Compound & Symmetry & System & Theory & Remark & Result & experimental value \\
\hline
orthorhombic CsCuScS$_3$ & Cmcm & - & r2SCAN+rVV10 & - & average volume per atom 23.8 Å³ per atom & - \\
monoclinic Na$_2$HgS$_2$ & P2$_1$/c & - & the Bethe-Salpeter equation (on r2SCAN's bands) & - & BSE-calculated electron–hole binding energy of the lowest-lying spin-singlet exciton 0.446 eV; E(first bright exciton) − E(S$_1$) 271 meV; energy spacing from the lowest singlet exciton (S$_1$) to the first nondark one 85 meV; total oscillator strength per unit volume of the lowest-energy bright exciton 0.72 per nm³; first bright exciton's oscillator strength in its most strongly absorbed polarisation 2.2 per nm³; energy of the lowest singlet exciton relative to the lowest triplet 262.0 meV & - \\
rhombohedral BaMg$_2$(PO$_4$)$_2$ & R-3 & - & r2SCAN & - & r2SCAN-BTE phonon thermal conductivity at room temperature, maximised over all directions 5.86 W/m-K & - \\
tetragonal Y$_5$Te$_4$I & I4/m & - & r2SCAN+rVV10 & - & bulk modulus K 59 GPa & - \\
triclinic Ge$_2$Te$_3$ & P-1 & - & Meep, on r2SCAN+rVV10 with the gap of HSE06 & - & wire-grid PER at 365 nm 21.9 dB; wire grid polarizer transmission (365 nm) 69 % & - \\
full-Heusler ScNi$_2$In & - & - & r2SCAN & - & shear modulus μ 60 GPa; Young's modulus 157 GPa & - \\
tetragonal Ga$_4$GeSb$_2$Te & I-42m & - & strained cells' levels (r2SCAN, without spin-orbit coupling) & - & deformation potential constant E$_1$ for electrons 5.4 eV & - \\
CaFe2O4 & Pnma & (001) surface & r2SCAN & - & surface energy 1.30 J m-2 & - \\
orthorhombic AgZn$_2$GaS$_4$ & Pmn2$_1$ & - & r2SCAN & - & calculated E$_g$ 2.18 eV & - \\
orthorhombic SrAl$_2$SiO$_3$N$_2$ & P2$_1$2$_1$2$_1$ & - & HSE06 & - & calculated minimum direct band gap 5.26 eV; calculated band gap in the presence of spin-orbit coupling 5.26 eV; volumetric mass density 3.62 g/cm³; energy relative to the most stable decomposition products 6 meV per atom & density 3.701 g/cm³ (orthorhombic, calculated from lattice parameters) \\
monoclinic AgZnGaTe$_3$ & Cm & - & r2SCAN+rVV10 & - & highest AO figure of merit for longitudinal acoustic waves 95.54 10⁻¹⁵ s³/kg; largest Brillouin scattering figure of merit n⁷p²/ρv 431 10⁻⁹ m² s/kg; dn_avg/dP -14.09 10⁻³ per GPa; max. stress optical coefficient (SOC) 44.9 per TPa & - \\
orthorhombic CsIn$_3$Pb & Cmcm & - & r2SCAN & - & formation energy -0.23 eV per atom & - \\
orthorhombic CdBeS$_2$ & Pna2$_1$ & - & r2SCAN & - & max. k_t² 0.5 %; largest d$_{33}$ over all crystal orientations 2.9 pC/N; maximum longitudinal piezoelectric constant e$_{33}$ 0.25 C m⁻²; maximum effective transverse piezoelectric coefficient e$_{31}$,f 0.30 C m⁻²; maximum longitudinal piezoelectric voltage coefficient 35.5 mV m/N; maximum energy harvesting figure of merit e$_{31}$,f²/ε 1.1 GPa & - \\
rhombohedral Sc$_2$(CN$_2$)$_3$ & R-3c & - & r2SCAN & - & bulk modulus K 88 GPa & - \\
Ti3Ni4Al2 & P-3m1 & - & G0W0@r2SCAN & - & τ$_e$ at 2 eV (G₀W₀) 4.0 fs; λ$_{IMFP}$ of electrons at an energy of 2 eV (G0W0) 0.7 nm; λ$_{IMFP}$ of electrons at an energy of 5 eV (G0W0) 0.67 nm; quasihole lifetime at 2 eV from one-shot GW 4.3 fs; hole IMFP at 2 eV (G0W0) 0.5 nm & - \\
orthorhombic La$_4$Rh$_3$Si & Pmm2 & - & r2SCAN & - & calculated E$_g$ 0.00 eV & - \\
tetragonal Tb$_5$Tl$_3$ & I4/mcm & (211) slab & r2SCAN & - & electron work function 3.01 eV & - \\
tetragonal Pd$_4$Cu & I4/mmm & - & r2SCAN & - & bulk modulus K 180 GPa & - \\
cubic BaRhP & P2$_1$3 & - & r2SCAN & - & shear modulus μ 31 GPa; Young's modulus 83 GPa & - \\
MgSn & P4/mmm & (212) surface & r2SCAN & - & surface energy 0.50 J m-2 & - \\
cubic Co & Fm-3m & double counting: fixed, bands: r2scan, kelvin: 600 & r2SCAN+DMFT at 600 K with a fixed double counting, paramagnetic, with an assumed rate for phonons & with mostly assumed scattering & ρ$_{DMFT}$(600 K) 17 micro-ohm cm & - \\
orthorhombic Cu$_3$Se$_2$S & Cmcm & - & r2SCAN & - & formation energy -0.24 eV per atom & - \\
Cd3BeTe4 & I-42m & temperature: 300, grain: 20 & r2SCAN+rVV10 & - & c-axis lattice thermal conductivity at room temperature from the Boltzmann transport equation with r2SCAN 3.51 W/m-K & - \\
orthorhombic Dy$_2$Se$_2$S & Pnma & - & r2SCAN+rVV10 & - & dn_avg/dP 16.56 10⁻³ per GPa; max. stress optical coefficient (SOC) 10.97 per TPa; highest AO figure of merit for longitudinal acoustic waves 22.10 10⁻¹⁵ s³/kg; largest Brillouin scattering figure of merit n⁷p²/ρv 842.9 10⁻⁹ m² s/kg & - \\
orthorhombic Sc$_3$PS$_2$ & Immm & - & r2SCAN with the coupling to phonons & - & Sommerfeld coefficient γ (r2SCAN, SOC-corrected where applicable) 8.42 mJ/(mol K²) & - \\
orthorhombic Ag$_2$SiO$_3$ & P2$_1$2$_1$2$_1$ & - & r2SCAN & - & r2SCAN electronic dielectric constant 4.34 & - \\
hexagonal SrCuAs & P6$_3$/mmc & - & derived from AMSET without the carriers' screening of phonons (r2SCAN's bands fitted to HSE06's, with spin-orbit coupling), and from the phonons' Boltzmann equation (r2SCAN) & - & peak p-type ZT at room temperature with the calculated lattice thermal conductivity 0.0387 & - \\
orthorhombic Tb$_2$S$_3$ & Pnma & - & a photodiode's simulation (drift-diffusion, with HSE06's gap and AMSET on r2SCAN's bands) & - & photodiode f$_{3dB}$ 2.07 GHz; bandwidth-efficiency product (BEP) 1.55 GHz; saturation photocurrent per unit area 540.9 A/cm²; QE at 670 nm 75 % & - \\
orthorhombic DyCoSn & Pnma & - & PBEsol & - & shear modulus μ 38 GPa; Young's modulus 101 GPa & - \\
monoclinic TiSn$_9$O$_{20}$ & C2/m & - & HSE06 & - & formation energy -1.82 eV per atom & - \\
Sn7GeO16 & Immm & temperature: 300, mass of: Ge, mass: 28.1 & Boltzmann equation in r2SCAN, with Ge's mass set to 28.1 & - & four-phonon contribution to the total scattering rate of heat-carrying phonons at room temperature with one element's mass modified (BTE, r2SCAN) 3.0 %; Λ$_{50}$ at room temperature (phonon BTE, r2SCAN, mass of one element changed) 87.6 nm; BTE-calculated LTC along the a axis at room temperature using r2SCAN with one element assigned a different mass 25.66 W/m-K; b-axis lattice thermal conductivity at room temperature (BTE, r2SCAN) with the atomic mass of one element changed 23.86 W/m-K; κ$_{ph}$ ∥ c (300 K, phonon BTE, DFT-r2SCAN, modified mass for one element) 26.60 W/m-K & - \\
ZnInAsTe & Pmm2 & - & HSE06 & - & net magnetization 0.00 Bohr magnetons per atom & - \\